{"compound": "Zr at the bcc Mo Σ5 (210)[001] symmetric tilt GB", "system": "A = 0.89 nm² per solute", "method": "RPBE", "remark": "the same calculation in r2SCAN missed its lab check", "segregation energy from a substitutional site in bulk Mo (negative if bound) (most stable site) [eV]": -0.68}